Calculations on LuY2O4Br (space group Cmcm, no. 63) with PBEsol, quasi-harmonic to first order yield an average linear thermal expansion coefficient at 300 K (PBEsol) of 7.4 10⁻⁶/K, a mean linear CTE (300–1000 K, PBEsol) of 8.5 10⁻⁶/K, a PBEsol Grüneisen parameter γ at 300 K of 1.23 and a (∂P/∂T)_V at 300 K from PBEsol of 2.54 MPa/K.

Calculations on ScPtGe (space group Pnma, no. 62) with PBEsol, quasi-harmonic to first order yield an average linear thermal expansion coefficient at 300 K (PBEsol) of 9.5 10⁻⁶/K, a mean linear CTE (300–1000 K, PBEsol) of 9.9 10⁻⁶/K and a PBEsol Grüneisen parameter γ at 300 K of 1.61.